An O vacancy holding one H (charge 0; as H on metal; the missing O was bonded to 2 In and 1 Zn; nearest metals In at 1.9 Å, In at 2.3 Å, Zn at 2.4 Å, In at 3.2 Å and Zn at 3.3 Å) in a-InGaZnO$_{4}$ at a low density of 5.53 g/cm³ was studied in HSE06 on r2SCAN geometries (remark: not checked against measurements; a learned potential made the glass; this form is never the stable one in HSE06), where its overall ESR hyperfine broadening from In, Ga and H nuclei (standard deviation σ) equals 502.8 mT, its overall ESR hyperfine broadening from In, Ga and H nuclei (standard deviation σ, single dominant nucleus excluded) equals 20.7 mT and its normalized participation ratio of the spin density (~170-atom cell) equals 0.025.

An O vacancy holding two H (charge +1; as two H on metals; the missing O was bonded to 1 In, 1 Ga and 2 Zn; nearest metals Ga at 1.7 Å, Zn at 1.9 Å, Zn at 2.3 Å, In at 2.8 Å and Zn at 3.5 Å) in amorphous 1:3:2 indium-gallium-zinc oxide was studied in r2SCAN (remark: not checked against measurements; a learned potential made the glass; this form is never the stable one in HSE06), where its overall ESR hyperfine broadening from In, Ga and H nuclei (standard deviation σ) equals 19.9 mT, its overall ESR hyperfine broadening from In, Ga and H nuclei (standard deviation σ, single dominant nucleus excluded) equals 3.7 mT and its normalized participation ratio of the spin density (~170-atom cell) equals 0.020.